Calculated properties

We ran LDA on neutral antisite Y on the Mg sublattice (Y_Mg) in MgY2Pd3Al4 (P-4m2) (periodic cell with 40 atoms) and found that its electronic DOS in a window of about ±0.4 eV centered on the Fermi energy is 0.593 states/eV per atom. When a neutral missing Ta atom (V_Ta) (site 2 of 2) in Ta2NbW3C6 (Cm) (periodic cell with 24 atoms) is calculated with PBEsol, the electronic DOS in a window of about ±0.4 eV centered on the Fermi energy is 0.467 states/eV per atom. We ran OFR2 on WAl3 (Pmm2) and found that its electronic DOS in a window of about ±0.4 eV centered on the Fermi energy is 0.336 states/eV per atom. When Sr3Pt7Zn2 (C2/m) is calculated with PBEsol, the electronic DOS in a window of about ±0.4 eV centered on the Fermi energy is 0.469 states/eV per atom. When a neutral missing Ge atom (V_Ge) (site 2 of 7) in Sn5Si2Ge7 (R3m) (periodic cell with 42 atoms) is calculated with GAM (remark: doubtful: a label or description may not fit the structure that was computed), the electronic DOS in a window of about ±0.4 eV centered on the Fermi energy is 0.199 states/eV per atom. We ran HSE06 on Hg at the Zn position (Hg_Zn) in CrPd6Zn (Pmmm) (site fraction 1/4) and found that its electronic DOS in a window of about ±0.4 eV centered on the Fermi energy is 0.528 states/eV per atom, its spin polarization near the Fermi level is -26.46 %, its cell spin magnetic moment is 2.969 Bohr magnetons and its largest atomic spin magnetic moment is 3.558 Bohr magnetons. We ran HSE03 on NiAu6Cu5 (Immm) and found that its electronic DOS in a window of about ±0.4 eV centered on the Fermi energy is 0.284 states/eV per atom. When Ca at the Sr position (Ca_Sr) in SrRh2B2N (I4/mmm) (site fraction 1/5) is calculated with v2-sregTM, the electronic DOS in a window of about ±0.4 eV centered on the Fermi energy is 0.282 states/eV per atom. When neutral antisite Ti on the Ir sublattice (Ti_Ir) in Ti2CrIr (P4/mmm) (periodic cell with 32 atoms) is calculated with r²SCAN+rVV10 (remark: doubtful: the average over energy may be far from the value at the Fermi level itself, and can even change the other way), the electronic DOS in a window of about ±0.4 eV centered on the Fermi energy is 0.947 states/eV per atom. We ran HSE06 on Ni5Si (P-62m) and found that its electronic DOS in a window of about ±0.4 eV centered on the Fermi energy is 0.704 states/eV per atom. When In8GaSn6 (R-3) is calculated with HISS, the electronic DOS in a window of about ±0.4 eV centered on the Fermi energy is 0.388 states/eV per atom. We ran rMS-RPBEl on a neutral Zr vacancy in Zr2VAl3 (R-3m) (24-atom cell) (remark: doubtful) and found that its electronic DOS in a window of about ±0.4 eV centered on the Fermi energy is 0.671 states/eV per atom, its spin polarization near the Fermi level is 3.43 %, its cell spin magnetic moment is 3.328 Bohr magnetons and its largest atomic spin magnetic moment is 1.466 Bohr magnetons. When Nb at the Ta position (Nb_Ta) in MgTaNi2 (P4/mmm) (site fraction 1/8) is calculated with r²SCAN+SOC, the electronic DOS in a window of about ±0.4 eV centered on the Fermi energy is 0.616 states/eV per atom. We ran PBEsol on a neutral Si vacancy (next to 4 Hf, 1 Nb and 4 Si) in HfTiNbSi6 (Cm) (36-atom cell) and found that its electronic DOS in a window of about ±0.4 eV centered on the Fermi energy is 0.646 states/eV per atom. When Pt at the Ag position (Pt_Ag) (12-fold site) in Ag3Cu4 (I4/mmm) (site fraction 1/15) is calculated with HSE06, the electronic DOS in a window of about ±0.4 eV centered on the Fermi energy is 0.231 states/eV per atom. We ran HSEsol on O substituting for N in SrCa2ZnN (Pmmm) (1 in 6) and found that its electronic DOS in a window of about ±0.4 eV centered on the Fermi energy is 0.513 states/eV per atom. When a neutral N interstitial in Ba7Bi3O2 (I4/mmm) (24-atom cell) is calculated with r²SCAN+SOC, the electronic DOS in a window of about ±0.4 eV centered on the Fermi energy is 0.330 states/eV per atom. When Cu at the Pd position (Cu_Pd) in Na2PdNiO4 (P2/m) (25% Cu-doped) is calculated with BLYP, the electronic DOS in a window of about ±0.4 eV centered on the Fermi energy is 0.292 states/eV per atom, the spin polarization near the Fermi level is 33.38 %, the cell spin magnetic moment is 8.307 Bohr magnetons and the largest atomic spin magnetic moment is 1.276 Bohr magnetons. We ran HSE06 on Bi substituting for Ti in TiS (P63/mmc) (1 in 18) and found that its electronic DOS in a window of about ±0.4 eV centered on the Fermi energy is 0.418 states/eV per atom. We ran r²SCAN+D3(BJ) on Se at the Te position (Se_Te) (6-fold site) in Bi2Te3-type In2Te3 (R-3m) (site fraction 1/21) and found that its electronic DOS in a window of about ±0.4 eV centered on the Fermi energy is 0.293 states/eV per atom. We ran BLYP on LaLu3Co2Sn5 (Cm) and found that its electronic DOS in a window of about ±0.4 eV centered on the Fermi energy is 0.607 states/eV per atom. When AgCu2In4 (Fmm2) is calculated with r²SCAN+D4, the electronic DOS in a window of about ±0.4 eV centered on the Fermi energy is 0.364 states/eV per atom. When ScNbFeGe2 (C2/m) is calculated with v2-sregTM (remark: doubtful: the average over energy may be far from the value at the Fermi level itself, and can even change the other way), the electronic DOS in a window of about ±0.4 eV centered on the Fermi energy is 0.712 states/eV per atom. When Ba3Sr3Ir3AlGa2 (Cm) is calculated with PBEsol, the electronic DOS in a window of about ±0.4 eV centered on the Fermi energy is 0.837 states/eV per atom, the shear modulus (VRH average) is 6.67 GPa, the E_Hill is 18.31 GPa, the highest phonon frequency at q = 0 for the cell used in the calculation is 319.3 cm-1, the enthalpy of mixing ΔH_mix from the R3m end members BaSrIrGa and BaSrIrAl is -1.139 meV atom⁻¹ and the Voigt-Reuss-Hill Poisson ratio ν_VRH is 0.372.